Computed values

DFT (r2SCAN) predicts that TiTaAl6 intermetallic (P4/mmm, no. 123) has a bulk modulus of 129 GPa.

DFT (r2SCAN) predicts that CaMnIn4S8 (calcium manganese indium sulfide) (R3m, no. 160) has a bulk modulus of 67 GPa.

DFT (r2SCAN) predicts that GaAl3N4 (gallium aluminum nitride) (Pmn2_1, no. 31) has a bulk modulus of 207 GPa.

DFT (r2SCAN) predicts that Zr3NiRh2Zn3 intermetallic (P-62m, no. 189) has a bulk modulus of 150 GPa.

DFT (r2SCAN) gives Y5PtS4 (yttrium platinum sulfide) (I4/mmm, no. 139) a bulk modulus of 89 GPa.

DFT (r2SCAN) predicts that ErCoC (erbium cobalt carbide) (P4_2/mmc, no. 131) has a bulk modulus of 142 GPa.

DFT (r2SCAN) gives Pt3ZnSi5 (C2/c) a bulk modulus of 164 GPa.

DFT (r2SCAN) gives ScTi3Sb2 (scandium titanium antimonide) (I4mm, no. 107) a bulk modulus of 92 GPa.

DFT (r2SCAN) predicts that Zr3Ni2RhZn3 intermetallic (P-62m, no. 189) has a bulk modulus of 146 GPa.

DFT (r2SCAN) predicts that CaIr2O6 (calcium iridium oxide) (P-31m, no. 162) has a bulk modulus of 111 GPa.

In experiments on MgAl2O4 (Pnma), the bulk modulus is 213 GPa (calcium ferrite type, equation-of-state fit, K' fixed to 4). DFT (r2SCAN) gives calcium ferrite-type MgAl2O4 a bulk modulus of 216 GPa.

As measured, Mo2N (phase not stated) has a bulk modulus of 301 GPa. DFT (r2SCAN) predicts that Mo2N (molybdenum nitride) (Pbcn, no. 60) has a bulk modulus of 308 GPa.

r2SCAN+rVV10 predicts that Li1 Na1 Po1 (P4/nmm, no. 129) has a bulk modulus of 23 GPa.

r2SCAN+U predicts that ZnMn2SnO6 (zinc manganese tin oxide) (R3, no. 146) has a bulk modulus of 173 GPa.

r2SCAN+rVV10 gives Ge1 K2 Mg1 Se4 (I-42m, no. 121) a bulk modulus of 28 GPa.

DFT (r2SCAN) predicts that Sc2NiAs (scandium nickel arsenide) (Amm2, no. 38) has a bulk modulus of 110 GPa.

DFT (r2SCAN) gives Ca1 O8 Si3 Zn1 (P-1, no. 2) a bulk modulus of 84 GPa.

DFT (r2SCAN) predicts that B2 C1 U1 (R-3m, no. 166) has a bulk modulus of 179 GPa.

DFT (r2SCAN) gives Au3Zn7 intermetallic (C2/m, no. 12) a bulk modulus of 116 GPa.

DFT (r2SCAN) predicts that Ti4NiSb2 (titanium nickel antimonide) (I4/mcm, no. 140) has a bulk modulus of 97 GPa.

DFT (r2SCAN) gives LaZrNi8B2 (lanthanum zirconium nickel boride) (P6/mmm, no. 191) a bulk modulus of 176 GPa.

DFT (r2SCAN) gives BaZnSi (barium zinc silicide) (P-6m2, no. 187) a bulk modulus of 48 GPa.

r2SCAN+rVV10 predicts that Ca2ZrSe4 (Pbam) has a bulk modulus of 55 GPa.

DFT (r2SCAN) gives SrAu2SnGe (strontium gold tin germanide) (P4/nmm, no. 129) a bulk modulus of 75 GPa.